Relaxed structures from a DFT study of these cases:
- the reaction In(CH3CN)* + CH3CN(g) → In(CH3CN)2* at a top In atom (originally bonded to 6 F) on InF3(01-12)
- the reaction In(CH3CN)2* + 3 F* → In vacancy + InF3(CH3CN)2(g) at a top In atom (originally bonded to 6 F) on InF3(01-12)
- the reaction In* + 3 F* → In vacancy + InF3(g) at a top In atom (originally bonded to 6 F) on InF3(01-12)
- the reaction In* + 3 F* + 2 CH3CN(g) → In vacancy + InF3(CH3CN)2(g) at a top In atom (originally bonded to 6 F) on InF3(01-12)
- the vacancy left by removing a top In atom (originally bonded to 6 F) and 3 F on InF3(01-12)
- the etch reaction InF3(s) + 2 CH3CN(g) → InF3(CH3CN)2(g) of bulk InF3 (R-3c)
- a top In atom (originally bonded to 6 F) carrying 1 CH3CN on InF3(01-12)
- a top In atom (originally bonded to 6 F) carrying 2 CH3CN on InF3(01-12)

They can include metastable forms and reference structures, such as a clean host or a free molecule. Learned potentials proposed many of the starting structures, and made any amorphous part.

A slab (4 C, 72 F, 6 H, 24 In and 2 N atoms), relaxed in r2SCAN+rVV10 with the first 24 atoms held:
108
Lattice="11.4597 0 0 5.7299 10.2496 0 0 0 30" pbc="T T F"
F 4.925 1.24 6.003
F 10.655 1.24 6.003
F 7.801 6.435 6
F 13.531 6.436 6
F 10.554 8.828 6.565
F 16.284 8.828 6.565
F 7.689 9.105 6.56
F 13.419 9.105 6.56
F 5.389 3.709 6.727
F 11.118 3.709 6.727
F 2.524 3.971 6.723
F 8.254 3.971 6.723
In 0.406 0.037 7.272
In 6.136 0.037 7.272
F 1.966 1.437 7.312
F 7.696 1.437 7.312
In 3.796 2.465 7.317
In 9.526 2.465 7.317
In 6.662 5.218 7.319
In 12.392 5.218 7.319
F 4.825 6.239 7.313
F 10.555 6.239 7.314
In 9 7.645 7.278
In 14.73 7.645 7.277
F 4.712 0.982 8.473
F 10.455 0.998 8.482
F 7.582 6.708 8.472
F 13.293 6.719 8.465
F 9.641 8.398 9.103
F 15.362 8.406 9.101
F 12.472 9.553 9.115
F 3.708 3.347 9.193
F 9.486 3.338 9.206
F 6.612 4.304 9.177
F 12.339 4.317 9.205
F 6.755 9.621 9.169
F 5.834 6.761 10.468
F 8.733 0.839 10.649
F 2.991 0.857 10.565
F 5.976 1.746 10.621
F 8.792 5.881 10.629
F 14.505 5.89 10.635
F 11.569 6.696 10.573
F 11.679 1.72 10.785
In 9.794 7.629 11.021
In 15.512 7.658 11.038
In 4.102 2.53 11.074
In 9.813 2.552 11.117
In 12.694 5.044 11.146
In 6.916 5.106 11.091
In 12.644 10.219 11.09
In 6.967 10.224 11.204
F 13.625 8.423 11.41
F 8.019 3.443 11.603
F 5.088 4.275 11.57
F 8.004 8.471 11.589
F 10.844 9.31 11.593
F 16.616 9.323 11.608
F 2.314 3.374 11.715
F 10.885 4.221 11.724
F 4.407 1.666 12.925
F 4.417 6.857 12.911
F 7.183 5.943 12.993
F 10.029 6.952 12.998
F 6.956 0.53 13.089
F 9.95 1.883 13.074
F 12.899 5.709 13.12
F 1.671 0.523 13.183
F 14.751 9.218 13.625
F 6.434 3.388 13.684
F 6.317 8.67 14.341
F 3.701 4.086 14.371
F 12.148 3.274 14.456
F 9.032 4.212 14.455
In 4.461 7.878 14.712
In 4.926 2.456 14.776
In 7.146 4.984 14.83
In 13.339 10.047 14.919
In 10.248 2.588 15.015
In 13.325 4.903 15.009
In 10.195 7.32 14.965
F 11.932 8.476 14.991
F 9.109 9.036 15.216
In 1.659 0.048 15.25
F 11.15 0.708 15.275
F 3.2 1.49 15.349
F 14.32 6.712 15.311
F 8.46 1.573 15.463
F 5.634 6.292 15.455
F 5.921 0.837 15.628
F 11.431 5.845 15.578
F 8.471 6.42 15.699
F 6.055 3.721 16.131
F 14.807 9.09 16.138
F 10.389 3.247 16.875
F 13.717 4.357 16.872
N 6.689 8.733 16.962
N 1.512 1.179 17.232
C 6.014 8.025 17.568
C 1.259 1.99 18.005
H 5.364 6.097 17.984
H 4.107 7.344 18.001
C 5.141 7.123 18.278
H 11.408 3.365 18.748
H 13.123 3.778 18.932
C 12.395 2.972 19.001
H 5.263 7.247 19.354
H 12.394 2.515 19.991

A slab (4 C, 72 F, 6 H, 24 In and 2 N atoms), relaxed in r2SCAN+rVV10 with the first 24 atoms held:
108
Lattice="11.4597 0 0 5.7299 10.2496 0 0 0 30" pbc="T T F"
F 4.925 1.24 6.003
F 10.655 1.24 6.003
F 7.801 6.435 6
F 13.531 6.436 6
F 10.554 8.828 6.565
F 16.284 8.828 6.565
F 7.689 9.105 6.56
F 13.419 9.105 6.56
F 5.389 3.709 6.727
F 11.118 3.709 6.727
F 2.524 3.971 6.723
F 8.254 3.971 6.723
In 0.406 0.037 7.272
In 6.136 0.037 7.272
F 1.966 1.437 7.312
F 7.696 1.437 7.312
In 3.796 2.465 7.317
In 9.526 2.465 7.317
In 6.662 5.218 7.319
In 12.392 5.218 7.319
F 4.825 6.239 7.313
F 10.555 6.239 7.314
In 9 7.645 7.278
In 14.73 7.645 7.277
F 4.701 0.97 8.468
F 10.473 1.007 8.489
F 7.604 6.695 8.482
F 13.337 6.68 8.475
F 15.358 8.371 9.132
F 9.596 8.456 9.082
F 6.72 9.551 9.145
F 12.481 9.571 9.114
F 3.731 3.334 9.201
F 9.443 3.321 9.211
F 12.346 4.282 9.183
F 6.557 4.366 9.21
F 11.51 6.649 10.358
F 2.926 0.858 10.536
F 5.797 6.79 10.523
F 5.938 1.756 10.63
F 8.717 0.818 10.69
F 8.722 5.902 10.721
F 14.487 5.877 10.706
F 11.578 1.663 10.864
In 9.795 7.636 10.965
In 4.05 2.514 11.1
In 9.742 2.568 11.141
In 12.637 5.066 11.118
In 15.459 7.658 11.102
In 6.921 10.178 11.136
In 12.607 10.232 11.101
In 6.845 5.129 11.157
F 13.545 8.394 11.357
F 10.781 9.361 11.502
F 2.218 3.333 11.608
F 7.932 3.443 11.58
F 7.995 8.46 11.585
F 5.053 4.235 11.659
F 10.833 4.233 11.665
F 16.588 9.298 11.68
F 10.474 6.915 12.782
F 4.42 1.539 12.906
F 4.479 6.802 12.957
F 6.953 0.45 13.129
F 1.599 0.479 13.134
F 12.882 5.594 13.133
F 7.106 5.912 13.112
F 9.675 2.037 13.152
F 14.539 8.886 13.664
F 6.511 3.317 13.774
F 3.446 3.706 14.044
F 9.37 4.806 14.161
F 11.839 3.154 14.327
F 8.925 8.532 14.428
In 4.894 2.397 14.748
F 5.806 9.045 14.735
In 10.177 6.877 14.767
In 4.279 7.65 14.836
In 9.864 2.889 15.041
In 13.232 4.568 14.951
In 7.105 4.959 14.963
F 11.682 8.425 15.036
In 13.246 9.881 14.961
In 7.617 10.024 15.042
F 14.458 6.185 15.428
F 9.014 1.006 15.466
F 3.454 1.056 15.473
F 5.856 6.534 15.623
F 6.15 0.997 15.697
F 11.597 5.751 15.669
F 8.533 6.317 15.926
F 8.07 3.492 16
F 5.461 3.962 15.997
F 14.503 8.72 16.21
N 0.759 1.077 16.362
F 2.316 3.676 16.639
F 10.599 3.378 16.822
N 7.764 8.866 17.006
C 12.196 1.675 17.346
C 7.499 7.953 17.652
H 6.303 6.314 18.023
H 8.014 6.115 18.448
H 12.514 3.343 18.478
C 7.173 6.809 18.46
C 12.221 2.307 18.633
H 11.227 2.259 19.075
H 1.493 1.794 19.26
H 6.949 7.117 19.481

A slab (4 C, 72 F, 6 H, 24 In and 2 N atoms), relaxed in r2SCAN+rVV10 with the first 24 atoms held:
108
Lattice="11.4597 0 0 5.7299 10.2496 0 0 0 30" pbc="T T F"
F 4.925 1.24 6.003
F 10.655 1.24 6.003
F 7.801 6.435 6
F 13.531 6.436 6
F 10.554 8.828 6.565
F 16.284 8.828 6.565
F 7.689 9.105 6.56
F 13.419 9.105 6.56
F 5.389 3.709 6.727
F 11.118 3.709 6.727
F 2.524 3.971 6.723
F 8.254 3.971 6.723
In 0.406 0.037 7.272
In 6.136 0.037 7.272
F 1.966 1.437 7.312
F 7.696 1.437 7.312
In 3.796 2.465 7.317
In 9.526 2.465 7.317
In 6.662 5.218 7.319
In 12.392 5.218 7.319
F 4.825 6.239 7.313
F 10.555 6.239 7.314
In 9 7.645 7.278
In 14.73 7.645 7.277
F 4.712 0.971 8.469
F 10.458 1 8.478
F 7.565 6.727 8.466
F 13.308 6.703 8.467
F 9.635 8.419 9.096
F 15.329 8.384 9.136
F 12.461 9.48 9.088
F 3.701 3.353 9.189
F 9.489 3.354 9.197
F 6.602 4.325 9.183
F 12.331 4.338 9.217
F 6.746 9.632 9.178
F 8.699 0.886 10.536
F 5.835 6.801 10.515
F 11.583 6.752 10.55
F 2.986 0.881 10.563
F 5.933 1.768 10.587
F 8.785 5.902 10.606
F 14.474 5.958 10.713
F 11.666 1.743 10.786
In 9.789 7.649 11.011
In 12.629 10.246 11.001
In 4.075 2.564 11.088
In 9.794 2.56 11.113
In 6.913 5.128 11.095
In 15.522 7.695 11.106
In 12.658 5.078 11.16
In 6.961 10.247 11.212
F 7.994 3.447 11.59
F 5.07 4.312 11.557
F 8.005 8.491 11.585
F 13.692 8.561 11.578
F 10.87 9.317 11.605
F 16.586 9.395 11.636
F 2.287 3.411 11.715
F 10.85 4.238 11.713
F 10.076 6.883 12.94
F 7.005 0.696 12.95
F 4.361 1.717 12.951
F 7.205 5.921 13.004
F 4.443 6.981 13.011
F 9.87 1.849 13.059
F 12.828 5.776 13.122
F 1.679 0.555 13.168
F 6.377 3.386 13.677
F 14.764 9.26 14.069
F 3.644 4.215 14.301
F 12.092 3.367 14.438
F 9.032 4.108 14.403
F 6.46 8.587 14.412
In 4.8 2.587 14.793
In 7.201 4.921 14.827
F 9.236 9.139 14.816
In 13.137 10.192 14.785
In 10.194 7.358 14.888
In 4.589 7.812 14.917
In 10.264 2.514 15.008
In 13.273 4.997 15.022
F 11.948 8.52 14.969
F 11.191 0.671 15.127
In 1.708 0.025 15.237
F 14.256 6.802 15.33
F 3.135 1.565 15.408
F 5.733 6.169 15.547
F 5.785 0.909 15.574
F 8.497 1.436 15.594
F 11.417 5.938 15.632
F 8.534 6.389 15.638
F 6.077 3.659 16.135
F 15.888 8.662 16.706
F 10.294 3.277 16.831
F 13.746 4.298 16.81
N 7.501 8.769 16.978
N 1.311 1.231 17.179
C 6.909 8.053 17.654
H 5.856 6.293 17.905
C 12.549 2.035 17.968
C 6.193 7.141 18.504
H 11.263 3.395 18.791
H 12.981 3.837 18.847
H 5.317 7.653 18.899
C 12.27 3.022 18.975
H 6.84 6.797 19.311
H 12.349 2.579 19.967

A slab (4 C, 72 F, 6 H, 24 In and 2 N atoms), relaxed in r2SCAN+rVV10 with the first 24 atoms held:
108
Lattice="11.4597 0 0 5.7299 10.2496 0 0 0 30" pbc="T T F"
F 4.925 1.24 6.003
F 10.655 1.24 6.003
F 7.801 6.435 6
F 13.531 6.436 6
F 10.554 8.828 6.565
F 16.284 8.828 6.565
F 7.689 9.105 6.56
F 13.419 9.105 6.56
F 5.389 3.709 6.727
F 11.118 3.709 6.727
F 2.524 3.971 6.723
F 8.254 3.971 6.723
In 0.406 0.037 7.272
In 6.136 0.037 7.272
F 1.966 1.437 7.312
F 7.696 1.437 7.312
In 3.796 2.465 7.317
In 9.526 2.465 7.317
In 6.662 5.218 7.319
In 12.392 5.218 7.319
F 4.825 6.239 7.313
F 10.555 6.239 7.314
In 9 7.645 7.278
In 14.73 7.645 7.277
F 4.69 0.961 8.461
F 10.499 1.037 8.496
F 7.594 6.687 8.474
F 13.338 6.652 8.489
F 12.419 4.166 9.116
F 9.585 8.405 9.118
F 15.397 8.366 9.101
F 12.474 9.545 9.09
F 9.497 3.379 9.185
F 6.574 4.318 9.19
F 6.766 9.613 9.161
F 3.668 3.244 9.291
F 11.482 6.668 10.249
F 8.725 0.876 10.532
F 14.644 5.813 10.517
F 5.859 6.784 10.484
F 5.934 1.727 10.647
F 2.947 0.926 10.734
F 8.8 5.882 10.666
F 11.71 1.709 10.843
In 12.729 5.16 10.886
In 9.828 7.627 11.049
In 9.829 2.563 11.078
In 6.928 5.123 11.099
In 15.509 7.633 11.074
In 12.672 10.218 11.062
In 4.111 2.538 11.233
F 13.577 8.345 11.198
In 6.936 10.159 11.193
F 10.847 9.351 11.536
F 8.03 3.445 11.608
F 10.999 4.235 11.563
F 7.991 8.417 11.562
F 16.554 9.33 11.607
F 5.16 4.229 11.7
F 2.376 3.636 12.023
F 13.026 6.015 12.757
F 4.545 6.698 12.859
F 10.407 6.849 12.87
F 7.146 0.516 13.028
F 9.817 1.858 13.008
F 4.528 1.756 13.101
F 7.149 5.738 13.072
F 1.593 0.283 13.211
F 14.548 8.72 13.522
F 11.645 3.297 14.056
In 13.256 4.547 14.177
F 7.772 3.029 14.47
F 8.469 7.878 14.505
F 11.812 8.509 14.648
F 5.323 3.923 14.697
F 9.309 5.093 14.713
F 5.569 9.065 14.675
F 2.745 2.899 14.796
In 4.237 7.482 14.765
In 13.379 9.861 14.843
In 9.775 2.805 14.883
In 10.371 6.995 14.942
In 7.109 4.956 14.991
F 3.205 5.722 15.113
In 7.502 9.635 15.112
F 3.684 0.136 15.222
In 4.64 2.017 15.204
F 11.962 5.674 15.315
F 9.206 0.842 15.416
F 5.89 6.574 15.553
F 6.345 0.923 15.706
F 14.391 8.448 16.072
N 1.073 1.12 16.253
F 10.377 3.211 16.696
F 7.542 4.745 16.893
F 10.115 7.311 16.858
C 1.203 1.999 16.984
F 4.264 2.4 17.102
N 7.449 8.61 17.063
H 12.483 4.002 17.445
C 12.906 3.093 17.875
C 7.785 7.86 17.867
H 2.532 3.166 17.997
H 8.099 5.919 18.417
H 12.407 2.906 18.826
C 8.156 6.914 18.875
H 9.182 7.116 19.179
H 7.473 6.985 19.721

A slab (4 C, 72 F, 6 H, 24 In and 2 N atoms), relaxed in r2SCAN+rVV10 with the first 24 atoms held:
108
Lattice="11.4597 0 0 5.7299 10.2496 0 0 0 30" pbc="T T F"
F 4.925 1.24 6.003
F 10.655 1.24 6.003
F 7.801 6.435 6
F 13.531 6.436 6
F 10.554 8.828 6.565
F 16.284 8.828 6.565
F 7.689 9.105 6.56
F 13.419 9.105 6.56
F 5.389 3.709 6.727
F 11.118 3.709 6.727
F 2.524 3.971 6.723
F 8.254 3.971 6.723
In 0.406 0.037 7.272
In 6.136 0.037 7.272
F 1.966 1.437 7.312
F 7.696 1.437 7.312
In 3.796 2.465 7.317
In 9.526 2.465 7.317
In 6.662 5.218 7.319
In 12.392 5.218 7.319
F 4.825 6.239 7.313
F 10.555 6.239 7.314
In 9 7.645 7.278
In 14.73 7.645 7.277
F 4.723 0.986 8.474
F 10.45 0.978 8.476
F 7.585 6.691 8.473
F 13.275 6.732 8.46
F 15.356 8.403 9.105
F 6.776 9.541 9.109
F 12.494 9.587 9.122
F 3.706 3.336 9.201
F 9.487 3.335 9.211
F 6.613 4.299 9.18
F 12.331 4.323 9.201
F 9.61 8.346 9.152
F 2.996 0.884 10.525
F 5.831 6.784 10.475
F 14.526 5.904 10.584
F 11.554 6.74 10.58
F 8.747 0.882 10.656
F 5.942 1.771 10.679
F 11.669 1.755 10.689
F 8.784 5.931 10.688
In 6.931 0.001 11.095
In 4.075 2.549 11.111
In 9.827 2.586 11.142
In 6.912 5.119 11.08
In 12.697 5.096 11.113
In 9.799 7.665 11.137
In 15.507 7.665 11.054
In 6.945 10.243 11.062
F 13.63 8.451 11.426
F 16.616 9.353 11.545
F 8.035 3.475 11.63
F 5.077 4.292 11.566
F 8.005 8.567 11.65
F 10.846 9.389 11.592
F 2.29 3.408 11.701
F 10.904 4.253 11.733
F 4.373 6.87 12.944
F 7.04 0.703 13.049
F 1.571 0.759 12.988
F 13.025 5.819 13.031
F 7.121 6.024 12.952
F 4.272 1.742 13.051
F 10.034 1.911 13.11
F 10.091 7.034 13.105
F 14.835 9.31 13.595
F 6.421 3.512 13.682
F 12.209 3.341 14.321
F 6.203 8.736 14.256
F 3.698 4.16 14.354
F 8.994 4.216 14.542
F 9.25 9.311 14.485
F 12.141 8.561 14.677
In 4.955 2.59 14.812
In 7.155 5.13 14.809
In 15.844 7.887 14.75
In 13.293 5.007 14.935
In 7.482 10.237 14.864
In 13.406 10.167 14.869
In 10.343 2.695 15.02
In 10.323 7.556 15.098
F 11.419 5.821 15.387
F 14.274 6.76 15.406
F 11.531 0.971 15.501
F 8.604 1.619 15.511
F 8.426 6.613 15.519
F 5.946 0.948 15.568
F 5.673 6.448 15.556
N 3.088 1.719 15.905
F 6.078 3.845 16.132
F 14.866 9.203 16.102
F 13.773 4.305 16.75
N 7.426 9.228 16.845
C 2.481 2.042 16.851
F 10.642 3.31 16.88
F 10.296 8.151 16.984
C 7.603 8.3 17.501
H 12.157 2.573 17.717
C 1.675 2.158 18.021
H 7.066 6.388 18.063
H 8.809 6.797 18.188
C 7.79 7.155 18.343
H 1.575 1.168 18.47
H 2.147 2.863 18.704
H 7.643 7.435 19.386

A slab (4 C, 72 F, 6 H, 24 In and 2 N atoms), relaxed in r2SCAN+rVV10 with the first 24 atoms held:
108
Lattice="11.4597 0 0 5.7299 10.2496 0 0 0 30" pbc="T T F"
F 4.925 1.24 6.003
F 10.655 1.24 6.003
F 7.801 6.435 6
F 13.531 6.436 6
F 10.554 8.828 6.565
F 16.284 8.828 6.565
F 7.689 9.105 6.56
F 13.419 9.105 6.56
F 5.389 3.709 6.727
F 11.118 3.709 6.727
F 2.524 3.971 6.723
F 8.254 3.971 6.723
In 0.406 0.037 7.272
In 6.136 0.037 7.272
F 1.966 1.437 7.312
F 7.696 1.437 7.312
In 3.796 2.465 7.317
In 9.526 2.465 7.317
In 6.662 5.218 7.319
In 12.392 5.218 7.319
F 4.825 6.239 7.313
F 10.555 6.239 7.314
In 9 7.645 7.278
In 14.73 7.645 7.277
F 4.71 0.976 8.471
F 10.451 0.99 8.48
F 7.584 6.697 8.472
F 13.282 6.725 8.461
F 9.623 8.348 9.144
F 15.354 8.398 9.112
F 6.768 9.576 9.132
F 12.492 9.574 9.117
F 3.704 3.335 9.198
F 9.497 3.36 9.194
F 6.614 4.301 9.177
F 12.335 4.318 9.203
F 5.824 6.776 10.465
F 3.002 0.869 10.565
F 8.755 0.861 10.639
F 5.955 1.761 10.641
F 14.523 5.906 10.605
F 11.566 6.72 10.576
F 11.68 1.743 10.708
F 8.788 5.911 10.679
In 4.095 2.545 11.097
In 9.825 2.576 11.1
In 6.914 5.117 11.083
In 12.702 5.077 11.124
In 9.805 7.651 11.116
In 15.513 7.663 11.066
In 6.955 10.238 11.114
In 12.661 10.243 11.087
F 13.637 8.451 11.437
F 5.072 4.301 11.55
F 8.02 3.442 11.582
F 8.005 8.536 11.629
F 16.632 9.332 11.59
F 10.855 9.367 11.592
F 2.3 3.386 11.7
F 10.903 4.23 11.738
F 7.055 6.07 12.94
F 7.045 0.714 13.035
F 4.319 1.727 13.01
F 4.397 6.905 12.977
F 10.106 6.948 13.049
F 1.515 0.668 13.093
F 10.055 1.893 13.069
F 13.066 5.756 13.053
F 14.834 9.292 13.615
F 6.385 3.515 13.663
F 12.164 3.264 14.238
F 8.905 4.335 14.151
F 3.728 4.153 14.416
F 9.19 9.143 14.426
F 12.132 8.53 14.578
F 6.049 9.022 14.722
In 4.96 2.542 14.816
In 10.22 2.941 14.847
In 7.097 5.149 14.79
In 15.789 7.872 14.807
In 13.385 10.149 14.849
In 13.299 4.902 14.949
In 1.907 0.088 15.021
In 10.342 7.469 15.034
F 11.356 5.666 15.244
F 8.73 1.572 15.4
F 14.264 6.664 15.465
F 6.019 0.949 15.613
F 3.268 1.562 15.582
F 5.656 6.463 15.553
F 8.453 6.525 15.564
F 6.108 3.824 16.114
F 14.746 9.163 16.146
N 11.864 1.323 16.16
F 10.107 3.594 16.712
F 13.444 4.075 16.747
F 10.524 8.02 16.925
N 7.824 9.292 16.985
C 11.848 1.835 17.198
C 8.112 8.422 17.679
H 8.682 6.473 17.983
H 12.2 3.447 18.382
C 11.863 2.416 18.503
C 8.403 7.343 18.579
H 10.858 2.38 18.92
H 1.105 1.856 19.125
H 7.526 7.124 19.189
H 9.255 7.618 19.199

A molecule (4 C, 3 F, 6 H, 1 In and 2 N atoms), relaxed in r2SCAN+rVV10:
16
pbc="F F F"
In -0.016 0.017 -0.004
F 0.606 -1.639 -0.856
F -1.538 0.999 -0.763
F 0.885 0.685 1.608
N 1.446 1.25 -1.34
C 2.164 1.843 -2.009
C 3.066 2.588 -2.851
H 3.754 3.165 -2.233
H 2.499 3.267 -3.487
H 3.636 1.902 -3.477
N -1.475 -1.221 1.336
C -2.171 -1.835 2.009
C -3.047 -2.607 2.854
H -2.81 -2.415 3.901
H -4.083 -2.328 2.664
H -2.917 -3.669 2.646
